Calculations on gaseous WPhF5 (name: pentafluoro(phenyl)tungsten) with binary-encounter-Bethe (BEB) theory on Hartree-Fock orbitals with an ωB97M-V threshold (remark: not checked against measurements; Hartree-Fock's electronic state may differ from DFT's) yield a σ$_{max}$ (total electron-impact ionization) of 18.8 Å² and an E(σ$_{max}$) for electron-impact ionization of 96 eV.

Calculations on gaseous ZnCl(Me-amd) (name: chloro(N,N'-dimethylacetamidinato)zinc) with binary-encounter-Bethe (BEB) theory on Hartree-Fock orbitals with an ωB97M-V threshold (remark: not checked against measurements) yield a σ$_{max}$ (total electron-impact ionization) of 19.3 Å² and an E(σ$_{max}$) for electron-impact ionization of 80 eV.

Calculations on gaseous InMe2(NMe2) (name: (dimethylamido)dimethylindium) with binary-encounter-Bethe (BEB) theory on Hartree-Fock orbitals with an ωB97M-V threshold (remark: not checked against measurements) yield a σ$_{max}$ (total electron-impact ionization) of 18.3 Å² and an E(σ$_{max}$) for electron-impact ionization of 74 eV.

With binary-encounter-Bethe (BEB) theory on Hartree-Fock orbitals with an ωB97M-V threshold, we obtain for gaseous CH2=CMeCOOMe (name: methyl methacrylate) a σ$_{max}$ (total electron-impact ionization) of 13.7 Å².

With binary-encounter-Bethe (BEB) theory on Hartree-Fock orbitals with an ωB97M-V threshold, we obtain for gaseous WOF4(OMe2) (name: (dimethyl ether)tetrafluorooxotungsten) (remark: not checked against measurements; Hartree-Fock's electronic state may differ from DFT's) a σ$_{max}$ (total electron-impact ionization) of 14.5 Å² and an E(σ$_{max}$) for electron-impact ionization of 106 eV.

With binary-encounter-Bethe (BEB) theory on Hartree-Fock orbitals with an ωB97M-V threshold, we obtain for gaseous Si(CH2Ph)(OMe)3 (name: (benzyl)trimethoxysilane) (remark: not checked against measurements) a σ$_{max}$ (total electron-impact ionization) of 29.5 Å² and an E(σ$_{max}$) for electron-impact ionization of 80 eV.

Calculations on gaseous HfEt(NMe2)3 (name: tris(dimethylamido)(ethyl)hafnium) with binary-encounter-Bethe (BEB) theory on Hartree-Fock orbitals with an ωB97M-V threshold (remark: not checked against measurements; Hartree-Fock's electronic state may differ from DFT's) yield a σ$_{max}$ (total electron-impact ionization) of 33.1 Å² and an E(σ$_{max}$) for electron-impact ionization of 75 eV.

Calculations on gaseous Sr(allyl)2 (name: bis(allyl)strontium) with binary-encounter-Bethe (BEB) theory on Hartree-Fock orbitals with an ωB97M-V threshold (remark: not checked against measurements) yield a σ$_{max}$ (total electron-impact ionization) of 19.6 Å² and an E(σ$_{max}$) for electron-impact ionization of 64 eV.

Calculations on gaseous BeCl2 (name: beryllium dichloride) with binary-encounter-Bethe (BEB) theory on Hartree-Fock orbitals with an ωB97M-V threshold (remark: not checked against measurements) yield a σ$_{max}$ (total electron-impact ionization) of 7.81 Å² and an E(σ$_{max}$) for electron-impact ionization of 68 eV.

Calculations on gaseous Zn(SiMe3) (name: (trimethylsilyl)zinc) with binary-encounter-Bethe (BEB) theory on Hartree-Fock orbitals with an ωB97M-V threshold (remark: not checked against measurements) yield a σ$_{max}$ (total electron-impact ionization) of 16.0 Å² and an E(σ$_{max}$) for electron-impact ionization of 66 eV.

With binary-encounter-Bethe (BEB) theory on Hartree-Fock orbitals with an ωB97M-V threshold, we obtain for gaseous Sn(iPr)(NMe2)2 (name: bis(dimethylamido)(isopropyl)tin) (remark: not checked against measurements) a σ$_{max}$ (total electron-impact ionization) of 27.7 Å² and an E(σ$_{max}$) for electron-impact ionization of 72 eV.

With binary-encounter-Bethe (BEB) theory on Hartree-Fock orbitals with an ωB97M-V threshold, we obtain for gaseous AlCl2(NCO) (name: dichloro(isocyanato)aluminium) (remark: not checked against measurements) a σ$_{max}$ (total electron-impact ionization) of 12.0 Å² and an E(σ$_{max}$) for electron-impact ionization of 78 eV.

With binary-encounter-Bethe (BEB) theory on Hartree-Fock orbitals with an ωB97M-V threshold, we obtain for gaseous MeSH (name: methanethiol) a σ$_{max}$ (total electron-impact ionization) of 7.09 Å².

Calculations on gaseous HfI2 (name: hafnium diiodide) with binary-encounter-Bethe (BEB) theory on Hartree-Fock orbitals with an ωB97M-V threshold (remark: not checked against measurements; Hartree-Fock's electronic state may differ from DFT's; spin-contaminated) yield a σ$_{max}$ (total electron-impact ionization) of 15.6 Å² and an E(σ$_{max}$) for electron-impact ionization of 53 eV.

With binary-encounter-Bethe (BEB) theory on Hartree-Fock orbitals with an ωB97M-V threshold, we obtain for gaseous Ag(O2CH) (name: (formato)silver) (remark: not checked against measurements; Hartree-Fock's electronic state may differ from DFT's) a σ$_{max}$ (total electron-impact ionization) of 10.0 Å² and an E(σ$_{max}$) for electron-impact ionization of 93 eV.

Calculations on gaseous GeH3(NEt2) (name: (diethylamino)germane) with binary-encounter-Bethe (BEB) theory on Hartree-Fock orbitals with an ωB97M-V threshold (remark: not checked against measurements) yield a σ$_{max}$ (total electron-impact ionization) of 17.3 Å² and an E(σ$_{max}$) for electron-impact ionization of 72 eV.

With binary-encounter-Bethe (BEB) theory on Hartree-Fock orbitals with an ωB97M-V threshold, we obtain for gaseous Ir(SiH3)(CO) (name: carbonyl(silyl)iridium) (remark: not checked against measurements; Hartree-Fock's electronic state may differ from DFT's) a σ$_{max}$ (total electron-impact ionization) of 13.6 Å² and an E(σ$_{max}$) for electron-impact ionization of 71 eV.

With binary-encounter-Bethe (BEB) theory on Hartree-Fock orbitals with an ωB97M-V threshold, we obtain for gaseous MoH2Cl (name: chlorodihydridomolybdenum) (remark: not checked against measurements; Hartree-Fock's electronic state may differ from DFT's) a σ$_{max}$ (total electron-impact ionization) of 8.99 Å² and an E(σ$_{max}$) for electron-impact ionization of 69 eV.

Calculations on gaseous Co(EtCp)H (name: (ethylcyclopentadienyl)hydridocobalt) with binary-encounter-Bethe (BEB) theory on Hartree-Fock orbitals with an ωB97M-V threshold (remark: not checked against measurements; its ionization threshold is unsure; Hartree-Fock's electronic state may differ from DFT's) yield a σ$_{max}$ (total electron-impact ionization) of 18.6 Å² and an E(σ$_{max}$) for electron-impact ionization of 78 eV.

With binary-encounter-Bethe (BEB) theory on Hartree-Fock orbitals with an ωB97M-V threshold, we obtain for gaseous NbBr5 (name: niobium pentabromide) (remark: not checked against measurements; Hartree-Fock's electronic state may differ from DFT's) a σ$_{max}$ (total electron-impact ionization) of 22.8 Å² and an E(σ$_{max}$) for electron-impact ionization of 64 eV.

With binary-encounter-Bethe (BEB) theory on Hartree-Fock orbitals with an ωB97M-V threshold, we obtain for gaseous Ti(OEt)4 (name: tetraethoxotitanium) (remark: not checked against measurements; Hartree-Fock's electronic state may differ from DFT's) a σ$_{max}$ (total electron-impact ionization) of 29.6 Å² and an E(σ$_{max}$) for electron-impact ionization of 84 eV.

With binary-encounter-Bethe (BEB) theory on Hartree-Fock orbitals with an ωB97M-V threshold, we obtain for gaseous ZrF2Cl (name: chlorodifluorozirconium) (remark: not checked against measurements; Hartree-Fock's electronic state may differ from DFT's) a σ$_{max}$ (total electron-impact ionization) of 8.61 Å² and an E(σ$_{max}$) for electron-impact ionization of 88 eV.

Calculations on gaseous Rh(NMe2) (name: (dimethylamido)rhodium) with binary-encounter-Bethe (BEB) theory on Hartree-Fock orbitals with an ωB97M-V threshold (remark: not checked against measurements; Hartree-Fock's electronic state may differ from DFT's) yield a σ$_{max}$ (total electron-impact ionization) of 14.7 Å² and an E(σ$_{max}$) for electron-impact ionization of 74 eV.

Calculations on gaseous YCp (name: (cyclopentadienyl)yttrium) with binary-encounter-Bethe (BEB) theory on Hartree-Fock orbitals with an ωB97M-V threshold (remark: not checked against measurements; Hartree-Fock's electronic state may differ from DFT's; a ground state's spin is unsure) yield a σ$_{max}$ (total electron-impact ionization) of 16.8 Å² and an E(σ$_{max}$) for electron-impact ionization of 59 eV.